Computed values

lautite (CuAsS), (100) surface | RPBE | RPBE ΔE_ads(*O): 1.51 eV | RPBE adsorption energy of OH: 1.10 eV | ΔE_O* − ΔE_OH* from RPBE: 0.42 eV
Ca6Pt5 in C2/m | DFT (r2SCAN) | cell volume per atom: 25 A^3/atom